Calculated properties

Task: estimate the r²SCAN result for the GaSe2Tl (100) surface (space group I4/mcm) (15.6 Å thick film) (remark: doubtful: it includes the strain energy of another functional's geometry).
Answer: surface energy 0.2 J/m2

Task: estimate the PBEsol result for the MoSi4W (110) surface (space group P4/mmm) (6.8 Å thick film).
Answer: surface energy 2.5 J/m2

Q: What does PBE give for the (110) surface of CsKMnH6 (space group F-43m) (9.0 Å film) (remark: doubtful: it includes the strain energy of another functional's geometry)?
A: The surface energy is 0.2 J/m2.

Q: What does MACE-MPA-0 (machine-learned potential) give for the Co2Fe3Ni (100) surface (space group Cmmm) (5.8 Å thick film)?
A: The surface energy is 2.2 J/m2.

Q: What does EAM (force field) give for the Cu3Ni (110) surface (space group Pmmm) (6.1 Å thick film)?
A: The surface energy is 2.2 J/m2.

Task: estimate the PBEsol+D3(BJ) result for the BiSbSe3 (100) surface (space group Pnma) (17.4 Å thick film) (remark: doubtful: it includes the strain energy of another functional's geometry).
Answer: surface energy 0.4 J/m2

Task: estimate the SevenNet-l3i5 (machine-learned potential) result for the (10-10) surface of CoNiSi4 (space group R-3m) (5.4 Å film).
Answer: surface energy 1.6 J/m2

Q: What does LDA give for the (100) surface of Li2CN2 (space group I4/mmm) (7.4 Å film) (remark: doubtful: it includes the strain energy of another functional's geometry)?
A: The surface energy is 0.5 J/m2.

Q: What does rSCAN give for the rock-salt ClK (110) surface (13.3 Å thick film) (remark: doubtful: it includes the strain energy of another functional's geometry)?
A: The surface energy is 0.3 J/m2.
In experiments on ClK (Fm-3m), the surface energy is 0.11 J/m² (298 K).

Task: estimate the PBEsol result for the (010) surface of WMo2Si6 (space group Immm) (7.8 Å film).
Answer: surface energy 2.7 J/m2

Task: estimate the PET-OMAD-S (machine-learned potential) result for the Ga2Ta3 (100) surface (space group P4/mbm) (6.9 Å thick film).
Answer: surface energy 2.8 J/m2

Q: What does PBE give for the (100) surface of NbCrN (space group P4/nmm) (4.5 Å film) (remark: doubtful)?
A: The surface energy is 3.0 J/m2.

Task: estimate the PBE+D3(BJ) result for the As3BIn2 (11-20) surface (space group P3m1) (6.1 Å thick film) (remark: doubtful: it includes the strain energy of another functional's geometry).
Answer: surface energy 0.3 J/m2

Q: What does r²SCAN give for the alpha-NiS (11-20) surface (5.1 Å thick film)?
A: The surface energy is 0.6 J/m2.

Q: What does PBE give for the CoGeIrSi (100) surface (space group P21) (18.8 Å thick film)?
A: The surface energy is 1.2 J/m2.

Task: estimate the LDA result for the monoclinic O2Zr (010) surface (space group P21/c) (5.2 Å thick film) (remark: doubtful: it includes the strain energy of another functional's geometry).
Answer: surface energy 2.6 J/m2
Experimentally, O2Zr (monoclinic, P21/c) has a mean surface energy of 2.9 J/m² (surface enthalpy, hydrated surface, averaged over facets, calorimetry on nanoparticles).